## ordered Hf$_{0.75}$Zr$_{0.25}$Fe in P4/mmm
LAK results
mean density of states in a window of roughly ±0.4 eV centred on E$_{F}$: 0.234 states/eV per atom

## TaRuP in Pnma, using the TaFeP cell parameters
r²SCAN results
mean density of states in a window of roughly ±0.4 eV centred on E$_{F}$: 0.249 states/eV per atom

## Y$_{6}$O$_{3}$N$_{2}$ in C2/m, using the Sc$_{6}$O$_{3}$N$_{2}$ cell parameters
r²SCAN results
mean density of states in a window of roughly ±0.4 eV centred on E$_{F}$: 0.278 states/eV per atom

## Ba2RuNbO6 in I4/mmm
r²SCAN results
mean density of states in a window of roughly ±0.4 eV centred on E$_{F}$: 0.275 states/eV per atom
spin polarization near the Fermi level: -85.59 %
largest on-site spin moment: 0.791 μB

## PbAs in C2/m, uniaxial ε_[001] = -4.5%, ε$_{⊥}$ = 0
r²SCAN+rVV10 results
mean density of states in a window of roughly ±0.4 eV centred on E$_{F}$: 0.175 states/eV per atom
strain-induced change in total energy: 16.13 meV atom⁻¹
uniaxial tensile stress (negative in compression): -4.156 GPa

## NbMoTi$_{4}$Si$_{2}$C$_{8}$ in Pm
GGA-PBEsol results
mean density of states in a window of roughly ±0.4 eV centred on E$_{F}$: 0.373 states/eV per atom

## TiCr$_{2}$AlC$_{2}$ in P6$_{3}$/mmc, -1% uniaxial strain parallel to [0001]
r²SCAN results
mean density of states in a window of roughly ±0.4 eV centred on E$_{F}$: 0.508 states/eV per atom
spin polarization near the Fermi level: 32.48 %
largest on-site spin moment: 1.596 μB

## MnCoFe$_{6}$Pt$_{2}$Ni$_{6}$ in Cm
GGA-PBEsol results
mean density of states in a window of roughly ±0.4 eV centred on E$_{F}$: 1.139 states/eV per atom
spin polarization near the Fermi level: -27.84 %
largest on-site spin moment: 2.966 μB

## MnPdNi$_{4}$ in F-43m, collinear uudd ordering
GGA-PBEsol results
mean density of states in a window of roughly ±0.4 eV centred on E$_{F}$: 1.389 states/eV per atom
largest on-site spin moment: 3.666 μB
ΔE vs. the calculation with initially parallel spins: 21.67 meV per Mn atom

## NbMo3Se7Te in P3m1, +2% biaxial strain in the (0001) plane, other dimensions held
GFN1-xTB (tight binding) results
remark: doubtful: the average over energy may be far from the value at the Fermi level itself, and can even change the other way
mean density of states in a window of roughly ±0.4 eV centred on E$_{F}$: 0.348 states/eV per atom

## ZrSn3S6Te2 in P3m1
r²SCAN+D3(BJ) results
mean density of states in a window of roughly ±0.4 eV centred on E$_{F}$: 0.188 states/eV per atom

## MnAl6 in Cmcm, -0.8% uniaxial strain along [010]
r²SCAN results
mean density of states in a window of roughly ±0.4 eV centred on E$_{F}$: 0.304 states/eV per atom
strain-induced change in total energy: 0.576 meV atom⁻¹
uniaxial tensile stress (negative in compression): -1.526 GPa

## PtPd3Fe4 in I4/mmm, spins alternating (100) planes
rMS-RPBEl results
mean density of states in a window of roughly ±0.4 eV centred on E$_{F}$: 0.916 states/eV per atom
largest on-site spin moment: 2.952 μB

## Ag$_{2}$ZnSnS$_{4}$ in P-42m, P-42m site ordering, fraction of unlike pairs = 33%
GGA-PBEsol results
mean density of states in a window of roughly ±0.4 eV centred on E$_{F}$: 0.486 states/eV per atom
ΔE vs. P-42c order: 176.4 meV atom⁻¹

## ε-Co in P4$_{1}$32, (001) in-plane biaxial strain of -3.6%
GGA-PBEsol results
mean density of states in a window of roughly ±0.4 eV centred on E$_{F}$: 1.042 states/eV per atom
spin polarization near the Fermi level: -59.05 %
largest on-site spin moment: 1.692 μB
average in-plane stress (tensile positive): -14.42 GPa
lab value: unstrained Co (phase not stated): ordered moment 1.71 μB (for Co, net of 3d and 4s parts, neutron diffraction)

## Au$_{9}$InSn$_{2}$ in P-6m2, (0001) in-plane biaxial strain of -3%
LDA results
mean density of states in a window of roughly ±0.4 eV centred on E$_{F}$: 0.326 states/eV per atom

## La$_{2}$IrIn$_{8}$ in P4/mmm, -1% uniaxial strain parallel to [110]
r²SCAN results
mean density of states in a window of roughly ±0.4 eV centred on E$_{F}$: 0.377 states/eV per atom
strain-induced change in total energy: 0.777 meV atom⁻¹
uniaxial tensile stress (negative in compression): -0.993 GPa

## Mo$_{2}$Sn$_{3}$Se$_{10}$ in C2/m
LDA results
remark: doubtful: the cells may differ in a second way, such as a distortion that only some of them made, so their differences needn't come from the stated change
mean density of states in a window of roughly ±0.4 eV centred on E$_{F}$: 0.463 states/eV per atom

## Pd$_{5}$Co$_{2}$SiGe$_{3}$ in P3m1, using the Ni$_{5}$Co$_{2}$SiGe$_{3}$ cell parameters
r²SCAN results
mean density of states in a window of roughly ±0.4 eV centred on E$_{F}$: 0.412 states/eV per atom

## RbFeCl3 in Pm-3m, No. 221
GGA-PBEsol results
remark: doubtful: the average over energy may be far from the value at the Fermi level itself, and can even change the other way
mean density of states in a window of roughly ±0.4 eV centred on E$_{F}$: 0.834 states/eV per atom

## W3VS6Se2 in P3m1, at 4 GPa
r²SCAN+D3(BJ)-ATM results
mean density of states in a window of roughly ±0.4 eV centred on E$_{F}$: 0.092 states/eV per atom
spin polarization near the Fermi level: -49.55 %
largest on-site spin moment: 0.831 μB

## Rh$_{5}$PtAl$_{6}$ in Cmmm
r²SCAN results
mean density of states in a window of roughly ±0.4 eV centred on E$_{F}$: 0.305 states/eV per atom
G$_{Hill}$: 97.58 GPa
Young's modulus (Voigt–Reuss–Hill average): 253.8 GPa
isotropic Poisson ratio (VRH): 0.300
longitudinal sound speed in the polycrystalline material: 6.168 km s⁻¹
transverse acoustic velocity v$_{T}$ in polycrystalline form: 3.295 km s⁻¹

## Mn$_{5}$Pt in Cmmm, applied [001]–[100] shear of +1.12%
LDA (VWN) results
mean density of states in a window of roughly ±0.4 eV centred on E$_{F}$: 1.111 states/eV per atom
largest on-site spin moment: 2.206 μB

## Cu$_{3}$AgAl$_{3}$ in R3
HSE results
mean density of states in a window of roughly ±0.4 eV centred on E$_{F}$: 0.232 states/eV per atom